First-principles data

Compound	Symmetry	Method	Calculated band gap E_g [eV]
FeCoPtNi5	Pmm2	hybrid DFT (HSE06)	0.00